Computed values

When Rh4SbZn3 in #139 is calculated with r2SCAN, the atomic volume is 14.1 A^3/atom.
When Bi3Sb2ScTe9 in #156 is calculated with HSE06+D3, the calculated smallest direct gap is 0.656 eV.
We ran r2SCAN on Ag3Co3Mo2 in #38 (remark: doubtful: it includes the strain energy of another functional's geometry) and found that its formation energy per atom is 0.59 eV/atom.
We ran PBEsol on Lu2NiO6V in #148 (remark: doubtful) and found that its formation energy per atom is -2.63 eV/atom.
We ran LDA on Co2PdPt in #129 and found that its DOS near E_F (about ±0.2 eV) is 0.968 states/eV per atom, its spin polarization near E_F is -54.17 %, its Hill-averaged shear modulus G_H is 120.8 GPa, its E_Hill is 313.5 GPa, its elastic stiffness coefficient c11 is 470.2 GPa and its elastic stiffness coefficient c12 is 118.1 GPa.
We ran HSE06 on Ir3Pd in Pmmn and found that its formation energy per atom is 0.25 eV/atom.
We ran r2SCAN on AuIn3Zr2 in #166 (cell parameters taken from Zr2AuAl3) and found that its DOS near E_F (about ±0.2 eV) is 0.379 states/eV per atom.
We ran r2SCAN on V2CrSi6 in C222 and found that its DOS near E_F (about ±0.2 eV) is 0.543 states/eV per atom.
We ran PBEsol on Pb5Se3Te3Zn in #156 and found that its atomic volume is 29.0 A^3/atom.
We ran r2SCAN on In4AlN4As in R3m (+2.4% uniaxial strain along [0001]) (remark: doubtful) and found that its energy difference ΔE with respect to the unstrained lattice is 5.881 meV/atom.
We ran r2SCAN on CaH6MgSr in #156 and found that its hole eff. mass (directional harmonic avg.) is 0.490 m_e, its Hill-averaged shear modulus G_H is 39.34 GPa, its E_Hill is 93.39 GPa, its elastic stiffness coefficient c11 is 102.1 GPa and its elastic stiffness coefficient c12 is 17.57 GPa.
We ran r2SCAN+D3(BJ) on HfMo2S8 in #164 and found that its formation energy per atom is -0.67 eV/atom.
When C6H3Cl2NO2 in #11 (2 GPa) is calculated with AM05, the hole eff. mass (directional harmonic avg.) is 3.634 m_e.
We ran PBEsol on CuPPt5 in #123 and found that its atomic volume is 14.6 A^3/atom.
We ran PET-MAD-S 1.6 (machine-learned potential) on C2Hf2NW in #44 (remark: without LO-TO splitting) and found that its highest phonon wavenumber at q = 0 (without LO–TO splitting) is 656 cm-1.
We ran PBEsol on Al6Co5Pt in #65 and found that its formation energy per atom is -0.67 eV/atom.